First-principles data

When an O atom (bonded to 3 In; 3.22 Å from the defect) at an O vacancy holding one H (charge +1; as H on metal; the missing O was bonded to 1 In and 3 Zn; nearest metals Zn at 1.9 Å, Zn at 2.3 Å, In at 2.6 Å, Zn at 2.9 Å and Ga at 3.2 Å) in a-InGaZnO4 (cooling rate 270 K/ps) is calculated with DFT (r2SCAN) (remark: such values missed their lab check; a learned potential made the glass; includes a lasting rearrangement of the glass), the ¹⁷O NMR quadrupolar coupling parameter C_Q is 5.50 MHz and the ηQ is 0.56.